Simulation summary

LDA gives LiVIrAl (space group F-43m) (remark: without LO-TO splitting) an ω$_{max}$(Γ) of 485 cm^-1.
SevenNet-l3i5 (machine-learned potential) predicts that Ce$_2$NOCl (space group P3m1, #156) (remark: without LO-TO splitting) has an ω$_{max}$(Γ) of 394 cm^-1.
PBEsol gives Tl$_2$NiCl$_5$ (space group I4mm, #107) (remark: without LO-TO splitting) an ω$_{max}$(Γ) of 362 cm^-1.
MACE-MPA-0 (machine-learned potential) gives Ru$_3$Ni$_2$Cu (space group P3m1, #156) (remark: without LO-TO splitting) an ω$_{max}$(Γ) of 240 cm^-1.
LDA predicts that tetragonal CHN (space group I4mm) (at 0.5 GPa) (remark: without LO-TO splitting) has an ω$_{max}$(Γ) of 2847 cm^-1.
PET-MAD-S 1.6 (machine-learned potential) predicts that Y5ScZn6 (space group Immm) (remark: without LO-TO splitting) has an ω$_{max}$(Γ) of 184 cm^-1.
SG4 gives KBa2BiO5 (space group Immm) (remark: without LO-TO splitting) an ω$_{max}$(Γ) of 543 cm^-1.
r²SCAN predicts that RbBaAs (space group P$\bar{6}$2m, #189) (remark: without LO-TO splitting) has an ω$_{max}$(Γ) of 155 cm^-1.
HSE06 predicts that Mg2CoZn3 (space group R-3m) (remark: without LO-TO splitting) has an ω$_{max}$(Γ) of 300 cm^-1.
PET-OMAD-S (machine-learned potential) predicts that Sc$_5$CN$_4$ (space group I4/m, #87) (remark: without LO-TO splitting) has an ω$_{max}$(Γ) of 580 cm^-1.
MACE-MPA-0 (machine-learned potential) gives Y$_4$Hf$_3$Si$_3$O$_{18}$ (space group Cm, #8) (remark: without LO-TO splitting) an ω$_{max}$(Γ) of 997 cm^-1.
MACE-MPA-0 (machine-learned potential) gives Cu$_4$Hg$_2$SnGeO$_8$ (space group Amm2, #38) (remark: without LO-TO splitting) an ω$_{max}$(Γ) of 651 cm^-1.
SevenNet-0 (machine-learned potential) predicts that Mg$_8$SSe$_7$ (space group P3m1, #156) (remark: without LO-TO splitting) has an ω$_{max}$(Γ) of 327 cm^-1.
HSE03 predicts that Ti$_3$Ga$_2$ (space group P4/mbm, #127) (remark: without LO-TO splitting) has an ω$_{max}$(Γ) of 345 cm^-1.
PBEsol gives Ca2Ge4Se3S3 (space group P2/m) (remark: without LO-TO splitting) an ω$_{max}$(Γ) of 255 cm^-1.
MACE-MPA-0 (machine-learned potential) predicts that Mn3FeHg2Al2 (space group Fmmm) (remark: without LO-TO splitting) has an ω$_{max}$(Γ) of 293 cm^-1.